AgZrSi2O7 (No. 5) by r2SCAN shifted to the HSE06 gap -> calculated absorption onset relative to the band gap 0.09 eV, threshold energy for direct absorption of 10 per micrometer 2.19 eV, direct absorption coefficient at 589 nm 0.00 per μm, photovoltaic efficiency limit of a 0.5 μm film from direct optical transitions 18.2 %
RbK5I6 (C2/m) by HSE06 -> calculated E_g^dir 5.00 eV, calculated electronic band gap E_g with SOC included 4.66 eV, calculated direct band gap with SOC 4.66 eV
Cs2UBr4F2 (No. 12) by r2SCAN+U -> ΔE_f -2.50 eV atom⁻¹
NbRh2Pt (No. 123) by r²SCAN (remark: metallic, and in good metals electrons carry most of the heat) -> electronic thermal conductivity LσT at 300 K (Wiedemann–Franz) 41 W m⁻¹ K⁻¹, Pugh's ductility index (B/G) 1.94, longitudinal elastic wave velocity (v_l) 5.80 km/s, transverse acoustic velocity 3.21 km/s, mean sound velocity v_m 3.57 km/s, θ_Debye 433 K, amorphous limit of the lattice thermal conductivity 1.1 W m⁻¹ K⁻¹
K4TlCe3Se8 (No. 166) by r2SCAN+rVV10 -> K 3p electron count per atom (filled states) 6.0, centre of gravity of the occupied K 3p states with respect to the Fermi energy -13.90 eV, Tl 6s electron count per atom (filled states) 1.5, centre of gravity of the occupied Tl 6s states with respect to the Fermi energy -5.21 eV, Tl 6p electron count per atom (filled states) 1.3, Ce 5d electron count per atom (filled states) 1.9
TiCoRhIr (No. 47) by r²SCAN -> Fermi-level DOS projected onto Ti 3d orbitals (per eV per Ti atom) 0.41, Fermi-level DOS projected onto Co 3d orbitals (per eV per Co atom) 0.73, Fermi-level DOS projected onto Rh 4d orbitals (per eV per Rh atom) 0.47, Fermi-level DOS projected onto Ir 5d orbitals (per eV per Ir atom) 0.61
K2(O2)Cl2 (No. 164) by r2SCAN+rVV10 -> effective valence band density of states (300 K) 2.7e+20 per cm³, E(VB) − E(VB−1) in the spin channel of the valence-band maximum 0.06 eV, energy distance to the opposite-spin VBM 0.08 eV
Ba3SrMg2Si4O14 (Cm) by r²SCAN -> CBM effective mass 0.48 m_0